Ti3C2Ge (space group P63/mmc) | DFT-PBE | calculated bandgap: 0.00 eV [measured: band gap 0 eV (MAX phase, a metal, no gap)]